Computed values

With r2SCAN on r2SCAN+rVV10 geometries, we obtain for a C atom (in C2H5S; bonded to 2 H, C and S) of the adsorbed product of the step EtSH → SEt* + H* (EtSH dissociates at a bond to H) on pristine Ru(0001) (coverage 0.99 per nm²) (remark: the product may have lower forms) a Bader charge of C (ground state) of -0.09 e, a Bader charge of C (with the core hole, counting its charge) of -1.07 e and an adsorbate's gain of Bader electrons with the core hole (which overstates the charge transfer) of 0.70.
With r2SCAN on r2SCAN+rVV10 geometries, we obtain for a C atom (in C6H18HfN3; bonded to 3 H and N; one of 6 alike) of the adsorbed product of the step Hf(NMe2)4 → Hf(NMe2)3* + NMe2* on clean GaN(101̄0) surface (coverage 1.01 per nm²) (remark: the product may have lower forms) a Bader charge of C (ground state) of 0.39 e, a Bader charge of C (with the core hole, counting its charge) of -0.75 e, an adsorbate's gain of Bader electrons with the core hole (which overstates the charge transfer) of 0.27 and a range of the initial-state C 1s shifts over the like atoms (highest less lowest) of 0.28 eV.
Calculations on a C atom (in C6H16NSi; bonded to 3 H and C; one of 4 alike) of reacted SiH3(NiPr2) (split into C6H16NSi (on Cu) and H (on Cu)) on bare Cu(111) (coverage 1.14 per nm²) with r2SCAN on r2SCAN+rVV10 geometries (remark: other products may be lower) yield a Bader charge of C (ground state) of 0.08 e and a range of the initial-state C 1s shifts over the like atoms (highest less lowest) of 0.05 eV.
Calculations on a C atom (bonded to H, C and N, and to Ru of the surface; one of 2 alike) of intact adsorbed pyrrole on clean RuAl(110) surface (coverage 1.00 per nm²) with r2SCAN on r2SCAN+rVV10 geometries yield a Bader charge of C (ground state) of 0.07 e, a Bader charge of C (with the core hole, counting its charge) of -0.84 e and an adsorbate's gain of Bader electrons with the core hole (which overstates the charge transfer) of 0.80.
With r2SCAN on r2SCAN+rVV10 geometries, we obtain for a C atom (bonded to 3 H and Si; one of 3 alike) of intact adsorbed SiMe3Cl on pristine W(110) (coverage 0.88 per nm²) (remark: at best metastable, as a reacted form is lower) a Bader charge of C (ground state) of -0.73 e, a Bader charge of C (with the core hole, counting its charge) of -1.46 e, an adsorbate's gain of Bader electrons with the core hole (which overstates the charge transfer) of 0.34 and a range of the initial-state C 1s shifts over the like atoms (highest less lowest) of 0.15 eV.
Calculations on a C atom (in C4H10Ga; bonded to 2 H, C and Ga; one of 2 alike) of reacted GaEt3 (split into C4H10Ga (on O) and C2H5 (on Si)) on dried amorphous SiO2, with strained, exposed Si and 1.4 free OH per nm² (coverage 0.69 per nm²) with r2SCAN on r2SCAN+rVV10 geometries (remark: one small patch, and a learned potential made the glass; the surface is metastable, as it has a lower form; other products may be lower) yield a Bader charge of C (ground state) of -0.36 e, a Bader charge of C (with the core hole, counting its charge) of -1.18 e, an adsorbate's gain of Bader electrons with the core hole (which overstates the charge transfer) of 0.11 and a range of the initial-state C 1s shifts over the like atoms (highest less lowest) of 0.17 eV.
With r²SCAN, we obtain for carbon trapped by the aluminum vacancy in cubic CoAl (Pm3̄m, No. 221) (C next to 4 Co and 1 Al) (remark: run without spin, though r2SCAN would give the crystal moments) a Bader charge of C of -1.01 e and a Bader volume of C of 9.8 Å³.
With r2SCAN on r2SCAN+rVV10 geometries, we obtain for a C atom (in C9H24HfN3; bonded to 3 H and N; one of 3 alike) of the adsorbed product of the step Hf(NEtMe)4 → Hf(NEtMe)3* + NEtMe* on clean TiN(100) surface (coverage 0.86 per nm²) (remark: the product may have lower forms) a Bader charge of C (ground state) of 0.31 e and a range of the initial-state C 1s shifts over the like atoms (highest less lowest) of 0.29 eV.